orthorhombic Ru-Co-Al compound Ru2CoAl3 (space group Cmmm)
functional: PBEsol
remark: without LO-TO splitting
ω_max(Γ): 387 cm-1

Ti3NbCN3 (space group Cm)
functional: MACE-MPA-0 (machine-learned potential)
remark: without LO-TO splitting
ω_max(Γ): 637 cm-1